{"compound": "Sb4Se3Te3", "space_group": "C2/m", "method": "MACE-MPA-0 (machine-learned potential)", "formation energy from the elements [eV/atom]": -0.21}
{"compound": "LaBi2GaBr3", "space_group": "P4/mmm", "method": "DFT-PBE", "formation energy from the elements [eV/atom]": -0.65}